At the DFT (r2SCAN) level, MgFeIr$_{2}$ (space group Fm-3m) shows a magnetic moment of 1.05 μ_B/atom.
According to DFT (r2SCAN), Sr$_{4}$MgLa (space group Amm2) has a calculated band gap E$_{g}$ of 0.00 eV.
At the MACE-MPA-0 (machine-learned potential) level, Mg$_{5}$Sb (space group Cmmm) shows a lowest Γ-point phonon frequency excluding acoustic modes (imaginary reported as negative) of 64.17 cm⁻¹.
At the HLE17 level, LaCuO$_{3}$ (space group R-3c) shows a density of states N(E) averaged over approximately E$_{F}$ ± 0.4 eV of 0.277 states/eV per atom.